Cu₆SnMoSe₄S₄ in Imm2 was studied in DFT-HSE06, where its formation energy equals -0.47 eV/atom.

Within DFT-PBEsol, Li₂YO₆I in R-3 is found to have a formation energy of -1.86 eV/atom.

K₂HfTeO₆ in Fm-3m was studied in SevenNet-l3i5 (machine-learned potential), where its formation energy equals -2.08 eV/atom.

La₄SnPb₃O₄ in I4mm was studied in MACE-MPA-0 (machine-learned potential), where its formation energy equals -2.24 eV/atom.

Within MACE-MPA-0 (machine-learned potential), PbHgZn₂S₄ in R3m is found to have a formation energy of -0.47 eV/atom.

Within DFT-HSE06, MoRu₅Al₄ in P4/mmm (remark: doubtful: it includes the strain energy of another functional's geometry) is found to have a formation energy of -0.69 eV/atom.

Sc₂HfN₃ in Immm was studied in DFT-r2SCAN, where its formation energy equals -2.18 eV/atom.

Ti₃CrN₄ in Pm-3m was studied in BEEF-vdW, where its formation energy equals -1.35 eV/atom.

Within r²SCAN+rVV10+SOC, Cu₂TeI₆ in R-3 is found to have a formation energy of -0.40 eV/atom.

HfZr2S6 in P-31m was studied in PET-OMat-S+D3(BJ) (machine-learned potential), where its formation energy equals -1.68 eV/atom.

Li2SnGeSe2S2 in Fmm2 was studied in DFT-PBEsol, where its formation energy equals -0.74 eV/atom.

K2NaLiZn2Se4 in C222 was studied in WC, where its formation energy equals -1.03 eV/atom.